Calculated properties

- TiRu5CoAl5 in I-4m2: PBEsol average DOS within approximately ±0.4 eV of the Fermi level 0.686 states/eV per atom
- CuAl2-type Sn₂Fe, [100]–[001] shear strain: +1.5%: PBEsol calculated energy band gap 0.00 eV
- Sc₄La₂As₂S in Cm, biaxially strained by -2.4% in the (001) plane: r2SCAN lattice constant a 12.13 angstrom, unit-cell parameter b 3.776 angstrom, length of lattice vector c 9.279 angstrom, mass per unit volume 5.006 g cm⁻³, avg. NN distance rNN 2.703 angstrom, shortest Sc–X distance (X in the first shell) 2.531 angstrom
- Sn₂TeO₅ in P-42₁c: HISS calculated energy band gap 2.40 eV
- antifluorite OsK₂Br₆, +2% uniaxial deformation along [111]: HSE06 net magnetization 0.22 μB/atom
- Cu₂Ga₂Sr₃O₅Se₂ in I4/mmm: PBEsol formation energy per atom -1.89 eV atom⁻¹
- ordered Rb₂K₀.₅Na₀.₅Bi in P-6m2: optB86b-vdW average volume per atom 45.3 Å3/atom
- V4CdO10 in Amm2: HSE12 maximum site-projected spin moment 0.785 Bohr magnetons
- ordered Zr₀.₇₅Ti₀.₂₅S₂ in R-3m, at 1 GPa: r²SCAN0 calculated energy band gap 2.12 eV
- MoW₄Ta₂ in R-3m, -1.2% uniaxial deformation along [0001]: PBEsol average volume per atom 16.1 Å3/atom
- Al₂AuCuTe₄ in I-4, at 2 GPa: HSE06 electron effective mass 0.13 mₑ
- Ti₂HfN₃ in P2₁/m: MACE-MPA-0 (machine-learned potential) bulk modulus B 254 GPa
- WMoRu2 in P4/mmm: r2SCAN formation energy per atom 0.08 eV atom⁻¹
- Zn₆AgSc in Cmmm, Cmmm-type ordering: PBEsol average DOS within approximately ±0.4 eV of the Fermi level 0.423 states/eV per atom, energy relative to the P4/mmm ordering 46.46 meV per atom
- HgAg₂SiSeTe₃ in Cm: MACE-MPA-0+D3(BJ) (machine-learned potential) average volume per atom 29.6 Å3/atom
- ZnSn₄Se₅ in I4: PBEsol average volume per atom 25.2 Å3/atom
- NiAlSn in I4mm: HSE06 (remark: doubtful: it includes the strain energy of another functional's geometry) formation energy per atom -0.12 eV atom⁻¹
- KReF6 in Fm-3m: SCAN+rVV10 average volume per atom 22.5 Å3/atom
- W₂C in Pnma: r2SCAN average DOS within approximately ±0.4 eV of the Fermi level 0.438 states/eV per atom
- PdPt₂Fe in Pmmm: MS-B86bl net magnetization 0.99 μB/atom
- ReHf₂S₃Se₃ in Cm, biaxially strained by -0.5% in the (001) plane: rVV10 average volume per atom 22.2 Å3/atom
- Ir₃Ce in R-3m: r2SCAN average DOS within approximately ±0.4 eV of the Fermi level 1.387 states/eV per atom
- VTi₃N₂ in Imma: LDA (remark: doubtful: it includes the strain energy of another functional's geometry) formation energy per atom -1.68 eV atom⁻¹
- HfCaN₂O₈ in P-3: AK13 (remark: doubtful) direction-averaged hole mass mh (harmonic mean) 2.034 mₑ
- In₈Cu in I4/mmm, at 2 GPa: WC average DOS within approximately ±0.2 eV of the Fermi level 0.419 states/eV per atom
- wurtzite ZnSe in P63mc, -1.5% uniaxial strain along [1-100]: optB88-vdW direction-averaged hole mass mh (harmonic mean) 0.246 mₑ, strain energy 1.148 meV per atom, applied uniaxial stress (σ > 0 for tension) -1.061 GPa; vs expt.: unstrained ZnSe (phase not stated): hole mass 0.6 m_e (300 K, zincblende and wurtzite not distinguished)
- L12 Pt₃Hf: PET-OMat-S (machine-learned potential) longitudinal wave velocity of the polycrystalline aggregate 4.315 km/s, polycrystalline transverse sound velocity 2.270 km/s, Debye temperature from elastic wave velocities 297.8 K
- Cs2PdF3Br in Amm2: HSE06 average volume per atom 27.4 Å3/atom
- In₂Cu₂Au in I4mm: PET-OMat-S (machine-learned potential) average volume per atom 18.4 Å3/atom
- LuYN₂ in P-3m1, at 16 GPa: MS1 (remark: doubtful) extinction coefficient at 589 nm 0.876
- AuCuSr₄As₂ in P4/mmm, P4/mmm ordering, 67% unlike pairs: HSE06 calculated energy band gap 0.00 eV
- AlZn₂ in Immm: OFR2 (remark: doubtful) average Fermi velocity 12.65 10⁵ m/s